## GaS (P63/mmc), relaxed from the NiAs structure type
DFT-PBE results
average DOS within approximately ±0.2 eV of the Fermi level: 0.284 states/eV per atom
average Fermi velocity: 8.331 10⁵ m/s

## Cd7ZnS4Te4 (R3m)
PET-OMat-S (machine-learned potential) results
remark: without LO-TO splitting
highest Γ-point phonon frequency: 296 cm-1